interstitially incorporated Mo in amorphous Al2O3, charge state +1, E_F at midgap, averaged over the lowest-energy site of each cell / r²SCAN (remark: not checked against measurements; a learned potential made the glass; the glass settled further in some cells) / dissolution energy relative to bulk Mo 3.75 eV / solution energy relative to a free Mo atom -1.86 eV
an In vacancy with added 3 H near the interface of amorphous Al2O3 on amorphous In3GaZn2O8, 2.3 Å into the amorphous In3GaZn2O8 from interface 1 / r²SCAN (remark: one site in one model; shallow levels aren't counted) / most stable defect charge state with the Fermi energy at the amorphous In3GaZn2O8 valence-band edge 2 e / thermodynamically stable charge state for E_F at the a-In3GaZn2O8 CBM 0.00 e
aqueous [Pt(C3H4N2)(H2O)3]²⁺ ion, square planar, singlet, ligand bound by 1 ring N, protonated at ring N; ligand, in any protonation state: pyrazole / B3LYP-D4/C-PCM with no outer waters / highest harmonic vibrational frequency 3766 cm⁻¹
5-atom W cluster on the Al(111) surface, lowest-energy isomer identified, without surface reaction / RPBE (remark: the same calculation in r2SCAN+rVV10 missed its lab check; rests on an intact structure that is metastable against reacting with the surface) / E_b = [n E_adatom/slab − E_cluster/slab − (n − 1) E_slab]/n 1.89 eV / energy required to detach a single atom from the cluster onto the bare surface as an isolated adatom 2.43 eV / per-atom energy with the bulk metal as zero 2.14 eV / mean adsorption energy per atom relative to free atoms (positive = exothermic) 5.51 eV
clean TiO2-terminated (001) surface of tetragonal SrTiO3, etch step CF4(g) → CF2 (on 1 O) + 2 F (each on 1 Ti) (CF4 breaking its C-F bond), 1.21 nm² slab cell / r2SCAN+rVV10 (remark: not checked against measurements) / barrier height measured from the adsorbed state 2.03 eV / energy of the transition state relative to the isolated reactants 1.68 eV / reverse activation energy 3.86 eV / overall barrier (largest rise from any state to a later one) 2.03 eV
SiF3CH3(ads) → SiF2CH3(ads) + F(ads) on Si-terminated tetragonal WSi2(112) / harmonic transition-state theory on RPBE//rev-vdW-DF2 / log10 k_b (s⁻¹ per site, unit coverages) at 300 °C -6.0 / log₁₀ of the surface reaction probability per collision from the gas phase at 300 °C -16.1
interstitial C at the asymmetric 31° grain boundary (-5 -3 4)/(-3 2 1) in θ-CuAl2, site ranked 2 of 95 from the most stable by a learned potential, 0.91 solute atoms per nm² / PBEsol + Landauer transport (remark: the same calculation in r2SCAN missed its lab check on pure metals' clean boundaries) / solute-induced increase in specific grain boundary resistance 0.050 fΩ m² / RA product 0.981 fΩ m² / average probability that an electron coming from the (-5 -3 4) grain is reflected 49.8 % / average probability that an electron coming from the (-3 2 1) grain is reflected 48.2 % / area-normalized Landauer conductance 0.4994 ×10¹⁵ S/m²
amorphous multicomponent oxide with In, Ga and Zn cations in a mole ratio of 5:1:6, O atom (neighbours Ga at 1.87 Å (which has 4 O), Zn at 2.01 Å (4 O), In at 2.09 Å (5 O); 2.37 Å from the defect) at an O vacancy (charge +2; the missing O was bonded to 2 In and 1 Zn; nearest metals Zn at 2.1 Å, In at 2.4 Å, In at 2.4 Å, Zn at 3.0 Å and In at 3.3 Å) / HSE06 ΔSCF on r2SCAN geometries (remark: not checked against measurements; a learned potential made the glass; includes a lasting rearrangement of the glass; without the cell's charged background, about 0.2 eV higher per unit of positive charge) / O 1s XPS binding energy shift vs. the mean over O atoms in the defect-free film 0.50 eV
Hf(MeCp)2Me(OMe) adsorbed on TiN(111), with a full layer of O in the places of the next N, coverage 0.68 per nm², intact / r2SCAN+rVV10 (remark: an idealized termination; a bond of the surface opens) / adsorbate net charge from Bader analysis 0.21 e / adsorbate-induced work function change -2.00 eV
β-trisilicon tetranitride, O_{N}–P_{Si} center, charge 0, Cs symmetry, atom: the defect's O, with 2 Si as neighbours / PBEsol at r2SCAN's lattice / Einstein wavenumber ν̃_E in the stiffest direction with the remaining atoms held fixed 867 cm⁻¹
N_O in a-Ga2O3, on a threefold-coordinated O site with Ga neighbors at 1.83, 1.93 and 1.95 Å in the pristine host / HISS (remark: a learned potential made the glass; not checked against measurements, and a related check on crystals missed; a single hole may be bound too weakly; one site in one model) / effective correlation energy U -0.18 eV
bare Pt(111) surface, C atom (in C9H9O3Ru; bonded to 2 H and C, and to Pt of the surface) of the adsorbed product of the step Ru(dmbd)(CO)3 → C9H9O3Ru* + H* (Ru(dmbd)(CO)3 dissociates at a C-H bond of one of the diene's methyls; dmbd = 2,3-dimethylbutadiene), adsorption density 0.94 nm⁻² / RPBE ΔSCF on r2SCAN+rVV10 geometries (remark: its lab check passed, but had no case like this; the program warned about the relaxation's electronic state; the product may have lower forms) / C 1s BE (vs. E_F, one-point calibration to experiment) 283.65 eV
diamond-cubic Ge in Fd-3m, Sn on Ge's site, in the growth that favours it most, with chemical potentials relative to the elements of 0 eV for Sn and 0 eV for Ge / r2SCAN with HSE06 band edges (remark: an unsure finite-size correction; not checked against measurements) / ΔE_f(q = 0) with the Fermi energy at the VBM 0.30 eV / E_form (E_F at midgap) 0.30 eV
zincblende GaN with 8.33% Er cation substitution, zero pressure, one Ga44Er4N48 SQS / r2SCAN+rVV10 / effective coordination number (ECN) of Ga 4.0 / mean bond distance of Ga to its bonded neighbours 1.952 angstrom / effective coordination number (ECN) of Er 4.0 / mean bond distance of Er to its bonded neighbours 2.179 angstrom / effective coordination number (ECN) of N 3.9 / mean bond distance of N to its bonded neighbours 1.961 angstrom
Σ33 (441)[1-10] symmetric tilt grain boundary in CsCl-type RhAl / PBEsol + Landauer transport (remark: the same calculation in r2SCAN missed its lab check on pure metals' clean boundaries) / RA product 3.47 fΩ m² / mean reflection coefficient for electrons 59.6 % / area-normalized Landauer conductance 0.1719 ×10¹⁵ S/m²
CH2CH(CH)O* + O* -> CH2CH(C)O* + OH* on Mo (111) / optB88-vdW//rev-vdW-DF2 (remark: the same calculation in rev-vdW-DF2 missed its lab check) / activation energy relative to the separately adsorbed reactants 1.20 eV